DFT results

We ran r2SCAN on r2SCAN+rVV10 geometries on an isolated slab with 6 metal-atom layers built from bulk P21/c HfO2 in the (-111) orientation (2×1 cell, bare, doped with 1 Si for Hf per 87 Å² cell, dopants in the outermost cation layer) (remark: not checked against measurements) and found that its ΔE_sol (reactant α-cristobalite, product m-HfO2) is 1.088 eV per Si and its Δ(E_vac,near − E_vac,far) on doping (faces near to and far from the dopants) is 0.45 eV.
We ran PBEsol on r2SCAN+rVV10 geometries on an isolated slab with 6 metal-atom layers built from bulk P21/c Hf0.5Zr0.5O2 in the (-111) orientation (Hf and Zr in alternate planes, bare, doped with 1 Si for Hf per 44 Å² cell, dopants in the middle layers) (remark: not checked against measurements) and found that its ΔE_sol (reactant α-cristobalite, product m-HfO2) is 1.999 eV per Si and its absolute change in vacuum-level offset upon doping is 0.39 eV.